Formula; Space group; Case; Functional; Result
Sn2HfBaO7; Imma, orthorhombic; in the unit cell of BaHfTi2O7; DFT-HSE06; calculated smallest direct gap 4.380 eV
In4AlSb4As; Imm2; -; DFT-PBE; "density 5.157 g/cm³; mean distance to the nearest neighbour 2.774 Å; lattice constant a 4.574 Å; lattice constant b 4.575 Å; lattice constant c 32.26 Å; mean distance from the Sb site to its 4 nearest neighbours 2.819 Å"